Computed values

According to optB88-vdW//r2SCAN+rVV10, the reaction Ru(tmm)(CO)3 → Ru(tmm)(CO)2* + CO* (Ru(tmm)(CO)3 = tricarbonyl(trimethylenemethane)ruthenium) at a full inhibitor layer of 1-octanethiol (bound by OctSH → C8H17S* + ½ H2; 5.7 per nm²) on clean Ru(0001) (lateral cell area: 1.57 nm²) (remark: not checked against measurements; a higher saddle may lie on the way; an unconfirmed saddle; the inhibitors move aside, over an unknown barrier) has a transition-state energy (relative to the separated reactants) of 2.53 eV, an activation barrier (from the adsorbed state) of 2.95 eV and a shift of the transition-state energy by the inhibitor (inhibited less uninhibited surface, each at its best site) of 5.68 eV.
At the optB88-vdW//r2SCAN+rVV10 level, the reaction [C4H9S]* + Ru(acac)2(CO)2 → acac* + [C4H9S]Ru(acac)(CO)2 (Ru(acac)2(CO)2 = bis(acetylacetonato)dicarbonylruthenium) at a full inhibitor layer of butanethiol (bound by BuSH → C4H9S* + ½ H2; 6.1 per nm²) on clean Cu(111) (lateral cell area: 1.48 nm²) (remark: not checked against measurements; a structure isn't fully relaxed; a surface atom is drawn up, over an unknown barrier; an inhibitor lifts off the surface, over an unknown barrier; from a constrained structure, not a true saddle) shows a transition-state energy (relative to the separated reactants) of 3.24 eV and an activation barrier (from the adsorbed state) of 3.87 eV.
At the r2SCAN+rVV10 level, the reaction MoO2(acac)2 → C10H13MoO6* + H* (by C-H scission; MoO2(acac)2 = bis(acetylacetonato)dioxomolybdenum) at a full inhibitor layer of butanethiol (bound by BuSH → C4H9S* + ½ H2; 6.1 per nm²), less one molecule per cell, on bare W(110) (1.48 nm² cell) (remark: not checked against measurements; an unconfirmed saddle; the reference layer relaxed to a lower form) shows a transition-state energy (relative to the separated reactants) of 0.69 eV, an activation barrier (from the adsorbed state) of 1.62 eV and a shift of the transition-state energy by the inhibitor (inhibited less uninhibited surface, each at its best site) of 7.00 eV.
At the r2SCAN+rVV10 level, the reaction [C4H10N]* + Mo(CO)6 → [C4H10N]Mo(CO)5* + CO at a full inhibitor layer of butylamine (bound by BuNH2 → C4H10N* + ½ H2; 5.6 per nm²) on bare TiN(100) (1.78 nm² cell) (remark: not checked against measurements; from a constrained structure, not a true saddle) shows a transition-state energy (relative to the separated reactants) of 3.33 eV.
At the HSE06-D3(BJ)//r2SCAN+rVV10 level, the reaction [C7H5O2]* + Ru(tmm)(CO)3 → [C7H5O2]Ru(tmm)(CO)2* + CO (Ru(tmm)(CO)3 = tricarbonyl(trimethylenemethane)ruthenium) at a full inhibitor layer of benzoic acid (bound by PhCOOH + OH* → C7H5O2* + H2O; 3.4 per nm²) on amorphous SiO2 with 4.1 OH per nm² (1.45 nm² cell) (remark: not checked against measurements; one patch of a glass that a learned potential made; the slab has a lower form) shows a transition-state energy (relative to the separated reactants) of 1.41 eV, an activation barrier (from the adsorbed state) of 1.98 eV, a reaction energy (from the separated reactants to the adsorbed products) of 0.94 eV and a reaction energy (from the separated reactants to the separated products) of 1.09 eV.
According to r2SCAN+rVV10, the reaction HfCp2Me2 → C12H15Hf* + H* (by C-H scission; HfCp2Me2 = bis(cyclopentadienyl)dimethylhafnium) on clean Mo(110) (lateral cell area: 1.12 nm²) (remark: this method missed its lab check on barriers; a lower path may exist; other bonds change too; the saddle may be that of another motion) has a transition-state energy (relative to the separated reactants) of -1.08 eV.
At the rev-vdW-DF2//r2SCAN+rVV10 level, the reaction Hf(NMe2)4 → C8H23HfN4* + H* (by C-H scission; Hf(NMe2)4 = tetrakis(dimethylamido)hafnium) at a full inhibitor layer of (dimethylamino)trimethylsilane (bound by SiMe3(NMe2) → SiC5H14N* + ½ H2; 2.0 per nm²), less one molecule per cell, on bare Rh(111) (0.99 nm² cell) (remark: not checked against measurements; its electronic state is in doubt; r2SCAN+rVV10's magnetism here may be an artefact) shows a transition-state energy (relative to the separated reactants) of -0.58 eV, an activation barrier (from the adsorbed state) of 0.43 eV, a shift of the transition-state energy by the inhibitor (inhibited less uninhibited surface, each at its best site) of 2.27 eV and a reaction energy (from the separated reactants to the adsorbed products) of -1.25 eV.
At the r2SCAN+rVV10 level, the reaction [C7H7N]H* + Hf(NMe2)4 → [C7H7N]Hf(NMe2)3* + HNMe2 (Hf(NMe2)4 = tetrakis(dimethylamido)hafnium) at a full inhibitor layer of p-toluidine (bound by toluidine + OH* → C7H8N* + H2O; 4.2 per nm²), less one molecule per cell, on amorphous HfO2 with 6.7 OH per nm² (1.19 nm² cell) (remark: not checked against measurements; an unconfirmed saddle; one patch of a glass that a learned potential made; other bonds change too) shows a transition-state energy (relative to the separated reactants) of 1.10 eV and an activation barrier (from the adsorbed state) of 2.05 eV.